Simulation summary

- intermetallic NiCu<sub>5</sub> (#12), -2.25% equibiaxial strain in (001): DFT-LDA volume 11 A^3/atom
- B20 CoSi (#198), -2% equibiaxial strain in (001): PET-MAD-S 1.6 (machine-learned potential) volume 10 A^3/atom
- CoNiCuIn (F-43m): RPBE volume 14 A^3/atom
- Ta5Ge3 (P63/mcm): GGA-PBE volume 17 A^3/atom